{"compound": "Ni5Mn (0 1 0) surface", "space_group": "Cmmm", "system": "t_film = 20.9 Å", "method": "DFT-LDA", "N(E) within ~0.2 eV of E_F [states/eV per atom]": 1.484, "electron spin polarization in an energy window around E_F [%]": -7.74, "highest spin moment of any atom [μ_B]": 2.804}
{"compound": "Li2MnSiO4", "space_group": "Pmn21", "system": "Bi substituting for Mn, 1 in 4", "method": "PBEsol+DMFT", "maximum long-time d-shell magnetic moment in the paramagnetic phase [μ_B]": 4.847, "largest unscreened (instantaneous) d-shell local moment [μ_B]": 4.863}
{"compound": "La4CoSnBi", "space_group": "P21/m", "system": "neutral La vacancy (next to 2 Bi, 1 Co, 4 La and 3 Sn), 28-atom cell", "method": "r2SCAN meta-GGA", "mean radial shift ⟨Δr⟩ of the defect's first neighbours (negative if inward) [angstrom]": 0.069, "max. displacement of host atoms [angstrom]": 0.375}
{"compound": "OsCoSr2O6 (1 0 0) surface", "space_group": "I4/m", "system": "t_film = 8.2 Å", "method": "GGA-PBEsol", "remark": "doubtful", "net magnetic moment μ [Bohr magnetons per atom]": 0.21}
{"compound": "Mo6W5Ta", "space_group": "Immm", "method": "EAM (force field)", "frequency of the lowest Γ-point optical mode (negative values denote imaginary frequencies) [cm^-1]": 113.0}
{"compound": "Zn4Ba3Ge2 (1 1 0) surface", "space_group": "C2/m", "system": "t_film = 4.1 Å", "method": "HISS", "remark": "doubtful: it includes the strain energy of another functional's geometry", "surface energy [J m-2]": 0.55}
{"compound": "Al2GaBAs4", "space_group": "Pmm2", "system": "germanium dopant on a gallium site, site fraction 1/4", "method": "PET-OMat-S (machine-learned potential)", "substitution energy E_sub [eV]": 1.03}
{"compound": "Al4NiRu3", "space_group": "I4/mmm", "system": "platinum dopant on a nickel site, site fraction 1/4", "method": "HISS", "N(E) within ~0.4 eV of E_F [states/eV per atom]": 0.256}
{"compound": "ScLa2Ge2 (1 0 0) surface", "space_group": "P4/mbm", "system": "t_film = 14.9 Å", "method": "DFT-LDA", "computed electronic band gap [eV]": 0.00}
{"compound": "AlAuTi", "space_group": "F-43m", "system": "zirconium dopant on a titanium site, site fraction 1/8", "method": "PET-OMat-S+D3(BJ) (machine-learned potential)", "substitution energy E_sub [eV]": -0.23}
{"compound": "Hf2PSe", "space_group": "R3m", "method": "HSE06 hybrid DFT", "computed electronic band gap [eV]": 0.00}
{"compound": "Ge", "space_group": "I4/mmm", "method": "AM05", "computed electronic band gap [eV]": 0.00}
{"compound": "Y6C2NTe3", "system": "film, in (010) orientation,, ~11 Å slab cut parallel to the {11-20} planes of the hexagonal parent structure", "method": "r2SCAN meta-GGA", "electron work function [eV]": 3.13}
{"compound": "Cu2IrMg4 (0001) surface", "space_group": "R-3m", "system": "t_film = 21.1 Å", "method": "r2SCAN meta-GGA", "electron work function [eV]": 3.34}
{"compound": "AlGa3P2As2", "space_group": "Cmm2", "system": "neutral aluminum on the arsenic site, 32-atom cell, μ_i = μ_i(pure element)", "method": "mBEEF", "remark": "doubtful: it includes the strain energy of another functional's geometry", "defect formation enthalpy ΔH_f [eV]": 3.45}
{"compound": "Ga2ZnIr3 (1 1 0) surface", "space_group": "P4/mmm", "system": "t_film = 4.3 Å", "method": "r2SCAN meta-GGA", "N(E) within ~0.2 eV of E_F [states/eV per atom]": 0.930}